Computed values

Si-Si bond oxidation by peracetic acid in water (Si cluster model Si(OH)3-SiF3), multistep oxidation in 1 M etchant with 3 extra explicit solvent waters
functional: ωB97M-V/C-PCM//B3LYP-D4
remark: this method missed its lab check; the change with temperature is unreliable
common logarithm of the transition-state theory (TST) rate per bond per second in 1 molar etchant at 80 °C: 5.2